crystal; symmetry; functional; result
Pt12CuIn3; P4/mmm; r2SCAN meta-GGA; density of states at the Fermi energy 0.96 per eV per atom
CsO8S2Ti; P-1; r2SCAN+U; V/N 15.8 Å³/atom